crystal	symmetry	functional	density of states within about 0.2 eV of the Fermi energy [states/eV per atom]	avg. Fermi velocity v_F [10⁵ m/s]	ΔE (vs. R3m phase) [meV atom⁻¹]
rock-salt GeC	Fm-3m	PBEsol+D3(BJ)	0.415	6.965	710.3